Within HSE, the $\mathrm{P_{Te}}$ defect (4-fold site) in monoclinic B1 Te4 Zr4 [C2/m] (1 out of 12) is found to have a density of states within about 0.4 eV of the Fermi level of 0.285 states/eV per atom.
A (110) slab of tetragonal Co5 Fe1 [P4/mmm] (10.4 Å thick film) was studied in EAM (force field), where its surface energy equals 2.01 J/m².
The neutral $\mathrm{Va_{La}}$ defect in monoclinic C3 Cr2 La2 [C2/m] (28-atom host supercell, chemical potentials taken from the elemental phases) was studied in HSE (remark: doubtful: it includes the strain energy of another functional's geometry), where its defect formation energy equals 2.23 eV.
Within LDA, the (010) surface of TaAu5 [Amm2] (8.4 Å film) (remark: doubtful: the cells may differ in a second way, such as a distortion that only some of them made, so their differences needn't come from the stated change) is found to have a work function of 5.05 eV.